{"compound": "Br in place of one W atom 2.2 Å below the W(110) surface", "method": "rev-vdW-DF2", "Δz of Br from the topmost clean-surface atoms (positive outward) [Å]": -1.85, "off-site displacement of Br [Å]": 0.31, "distance between Br and the closest W atom [Å]": 2.53, "Br Bader charge [e]": -0.56, "largest atomic displacement in the host lattice [Å]": 0.12}
{"compound": "single Br dopant replacing a host atom 4.3 Å under the Rh(111) surface", "method": "rev-vdW-DF2", "Δz of Br from the topmost clean-surface atoms (positive outward) [Å]": -4.28, "off-site displacement of Br [Å]": 0.06, "distance between Br and the closest Rh atom [Å]": 2.73, "Br Bader charge [e]": -0.09, "largest atomic displacement in the host lattice [Å]": 0.11}
{"compound": "Br_Ni in NiAl(110) (Al/Ni-terminated, site depth 0.2 Å)", "system": "Br displaced from the lattice site after relaxation", "method": "rev-vdW-DF2", "Δz of Br from the topmost clean-surface atoms (positive outward) [Å]": 1.63, "off-site displacement of Br [Å]": 2.25, "distance between Br and the closest Ni atom [Å]": 2.50, "distance between Br and the closest Al atom [Å]": 2.69, "Br Bader charge [e]": -0.68, "largest atomic displacement in the host lattice [Å]": 0.11}
{"compound": "Br in place of one Mo atom 0.7 Å below the stepped Mo(321) surface", "system": "Br relaxes off the site", "method": "rev-vdW-DF2", "Δz of Br from the topmost clean-surface atoms (positive outward) [Å]": 1.15, "off-site displacement of Br [Å]": 2.07, "distance between Br and the closest Mo atom [Å]": 2.65, "Br Bader charge [e]": -0.55, "largest atomic displacement in the host lattice [Å]": 0.10}
{"compound": "single Br dopant replacing a host atom 4.5 Å under the Ti(0001) surface", "method": "rev-vdW-DF2", "remark": "magnetic, but relaxed without spin", "Δz of Br from the topmost clean-surface atoms (positive outward) [Å]": -4.44, "off-site displacement of Br [Å]": 0.09, "distance between Br and the closest Ti atom [Å]": 2.90, "Br Bader charge [e]": -1.05, "largest atomic displacement in the host lattice [Å]": 0.11}
{"compound": "Si-terminated C54-TiSi2(111) with one Ti atom 4.7 Å below the surface replaced by Br", "system": "off-site relaxation of Br, indices for a cell with a < b < c", "method": "rev-vdW-DF2", "remark": "the clean surface is partly reconstructed", "Δz of Br from the topmost clean-surface atoms (positive outward) [Å]": -5.03, "off-site displacement of Br [Å]": 0.86, "distance between Br and the closest Si atom [Å]": 2.35, "distance between Br and the closest Ti atom [Å]": 2.68, "Br Bader charge [e]": -0.73, "largest atomic displacement in the host lattice [Å]": 0.68}
{"compound": "Br in place of one Si atom 2.7 Å below the Si-terminated hexagonal MoSi2(10-11) surface", "method": "rev-vdW-DF2", "remark": "metastable, as a structure with a displaced host atom lies lower", "Δz of Br from the topmost clean-surface atoms (positive outward) [Å]": -2.49, "off-site displacement of Br [Å]": 0.24, "distance between Br and the closest Mo atom [Å]": 2.53, "distance between Br and the closest Si atom [Å]": 2.80, "Br Bader charge [e]": -0.52, "largest atomic displacement in the host lattice [Å]": 0.62}
{"compound": "single Br dopant replacing a host atom 3.7 Å under the Cu(110) surface", "method": "rev-vdW-DF2", "Δz of Br from the topmost clean-surface atoms (positive outward) [Å]": -3.50, "off-site displacement of Br [Å]": 0.24, "distance between Br and the closest Cu atom [Å]": 2.58, "Br Bader charge [e]": -0.37, "largest atomic displacement in the host lattice [Å]": 0.36}
{"compound": "single Br dopant replacing a host atom 4.6 Å under the Ru(10-10) surface", "method": "rev-vdW-DF2", "Δz of Br from the topmost clean-surface atoms (positive outward) [Å]": -4.54, "off-site displacement of Br [Å]": 0.17, "distance between Br and the closest Ru atom [Å]": 2.59, "Br Bader charge [e]": -0.21, "largest atomic displacement in the host lattice [Å]": 0.12}
{"compound": "substitutional Br at the W site 3.1 Å below the Si-terminated (112) surface of tetragonal WSi2", "system": "Br displaced from the lattice site after relaxation", "method": "rev-vdW-DF2", "remark": "metastable, as a structure with a displaced host atom lies over 1 eV lower", "Δz of Br from the topmost clean-surface atoms (positive outward) [Å]": -2.39, "off-site displacement of Br [Å]": 0.87, "distance between Br and the closest Si atom [Å]": 2.42, "distance between Br and the closest W atom [Å]": 2.66, "Br Bader charge [e]": -0.65, "largest atomic displacement in the host lattice [Å]": 0.84}